First-principles data

We ran transition-state theory on r2SCAN+rVV10 on MoO2Cl2 adsorbed on a full inhibitor layer of CF3COOH (bound by CF3COOH → C2OF3* + O* + ½ H2; 3.9 per nm²) on clean Mo(110) (cell footprint 1.54 nm²) (remark: not checked against measurements; with estimated vibrations) and found that its Arrhenius activation energy for molecular desorption (400 °C) is 1.82 eV, its log10 of the desorption prefactor of the molecularly adsorbed species in s⁻¹ at 400 °C is 18.2, its log10[k<sub>des</sub>,mol (s⁻¹)] at 250 °C is 0.6, its log10[k<sub>des</sub>,mol (s⁻¹)] at 400 °C is 4.5 and its log10[k<sub>des</sub>,mol (s⁻¹)] at 550 °C is 7.0. We ran transition-state theory on optB88-vdW//r2SCAN+rVV10 on MoCl5 adsorbed on a full inhibitor layer of bis(dimethylamino)dimethylsilane (bound by SiMe2(NMe2)2 + H* → SiC4H12N* + C2H7N; 1.8 per nm²), less one molecule per cell, on a-Al<sub>2</sub>O<sub>3</sub> slab with 7.2 surface OH per nm² (cell footprint 1.11 nm²) (remark: not checked against measurements; one patch of a glass that a learned potential made; the slab has a lower form; with estimated vibrations) and found that its Arrhenius activation energy for molecular desorption (400 °C) is 1.75 eV, its log10[k<sub>des</sub>,mol (s⁻¹)] at 250 °C is 1.0, its log10[k<sub>des</sub>,mol (s⁻¹)] at 400 °C is 4.8 and its log10[k<sub>des</sub>,mol (s⁻¹)] at 550 °C is 7.2. We ran transition-state theory on HSE06-D3(BJ)//r2SCAN+rVV10 on (cyclopentadienyl)trimethoxohafnium adsorbed on a full inhibitor layer of bis(dimethylamino)dimethylsilane (bound by SiMe2(NMe2)2 + H* → SiC4H12N* + C2H7N; 2.1 per nm²) on a-SiO<sub>2</sub> slab with 4.1 surface OH per nm² (cell footprint 1.45 nm²) (remark: not checked against measurements; one patch of a glass that a learned potential made; the slab has a lower form; with estimated vibrations) and found that its Arrhenius activation energy for molecular desorption (250 °C) is 0.66 eV, its log10[k<sub>des</sub>,mol (s⁻¹)] at 150 °C is 10.5, its log10[k<sub>des</sub>,mol (s⁻¹)] at 250 °C is 12.0 and its log10[k<sub>des</sub>,mol (s⁻¹)] at 350 °C is 13.0. When tetrakis(dimethylamido)hafnium adsorbed on a full inhibitor layer of trichloro(propyl)silane (bound by Si(nPr)Cl3 + H* → SiC3H7Cl2* + HCl; 2.5 per nm²), less one molecule per cell, on a-HfO<sub>2</sub> slab with 6.7 surface OH per nm² (cell footprint 1.19 nm²) is calculated with transition-state theory on HSE06-D3(BJ)//r2SCAN+rVV10 (remark: not checked against measurements; one patch of a glass that a learned potential made; with estimated vibrations), the Arrhenius activation energy for molecular desorption (250 °C) is 1.03 eV, the log10[k<sub>des</sub>,mol (s⁻¹)] at 150 °C is 6.8, the log10[k<sub>des</sub>,mol (s⁻¹)] at 250 °C is 9.2 and the log10[k<sub>des</sub>,mol (s⁻¹)] at 350 °C is 10.8. We ran transition-state theory on ωB97M-V//r2SCAN+rVV10 on tetrakis(dimethylamido)hafnium adsorbed on amorphous Si<sub>3</sub>N<sub>4</sub> surface with 4.3 NH<sub>2</sub> nm⁻² and 4.3 NH nm⁻² (cell footprint 1.16 nm²) (remark: not checked against measurements; one patch of a glass that a learned potential made; the adsorbed molecule has a nearly broken bond; the slab has a lower form) and found that its Arrhenius activation energy for molecular desorption (250 °C) is 1.31 eV, its log10[k<sub>des</sub>,mol (s⁻¹)] at 150 °C is 7.9, its log10[k<sub>des</sub>,mol (s⁻¹)] at 250 °C is 10.9 and its log10[k<sub>des</sub>,mol (s⁻¹)] at 350 °C is 13.0. We ran transition-state theory on r2SCAN+rVV10 on (tert-butylimido)tris(dimethylamido)tantalum adsorbed on a full inhibitor layer of butanethiol (bound by BuSH → C4H9* + S* + ½ H2; 2.7 per nm²), less one molecule per cell, on clean W(110) (cell footprint 1.48 nm²) (remark: not checked against measurements; the inhibitors move aside, over an unknown barrier; with estimated vibrations) and found that its Arrhenius activation energy for molecular desorption (250 °C) is 1.15 eV, its log10 of the desorption prefactor of the molecularly adsorbed species in s⁻¹ at 250 °C is 23.8, its log10[k<sub>des</sub>,mol (s⁻¹)] at 150 °C is 10.1 and its log10[k<sub>des</sub>,mol (s⁻¹)] at 250 °C is 12.7. We ran transition-state theory on r2SCAN+rVV10 on MoCl5 adsorbed on a full inhibitor layer of butanal (bound by butanal → C4H7O* + ½ H2; 5.6 per nm²), less one molecule per cell, on clean TiN (100) facet (cell footprint 1.78 nm²) (remark: not checked against measurements; its electronic state is in doubt; the adsorbed precursor is ionized, so this holds only at about one per cell; with estimated vibrations) and found that its Arrhenius activation energy for molecular desorption (400 °C) is 1.67 eV, its log10 of the desorption prefactor of the molecularly adsorbed species in s⁻¹ at 400 °C is 16.8, its log10[k<sub>des</sub>,mol (s⁻¹)] at 250 °C is 0.7, its log10[k<sub>des</sub>,mol (s⁻¹)] at 400 °C is 4.4 and its log10[k<sub>des</sub>,mol (s⁻¹)] at 550 °C is 6.6. We ran transition-state theory on rev-vdW-DF2//r2SCAN+rVV10 on hexamethyldisilazane adsorbed on clean Ru(0001) (cell footprint 1.01 nm²) (remark: this method missed its lab check on desorption) and found that its Arrhenius activation energy for molecular desorption (250 °C) is 0.73 eV, its log10[k<sub>des</sub>,mol (s⁻¹)] at 150 °C is 8.8, its log10[k<sub>des</sub>,mol (s⁻¹)] at 250 °C is 10.5, its log10[k<sub>des</sub>,mol (s⁻¹)] at 350 °C is 11.6 and its log10[k<sub>des</sub>,mol (s⁻¹)] at 450 °C is 12.4. When (dimethylamino)trimethylsilane adsorbed on clean Cu(111) (cell footprint 0.88 nm²) is calculated with transition-state theory on rev-vdW-DF2//r2SCAN+rVV10 (remark: this method missed its lab check on desorption), the Arrhenius activation energy for molecular desorption (250 °C) is 0.59 eV, the log10[k<sub>des</sub>,mol (s⁻¹)] at 150 °C is 11.0 and the log10[k<sub>des</sub>,mol (s⁻¹)] at 250 °C is 12.4.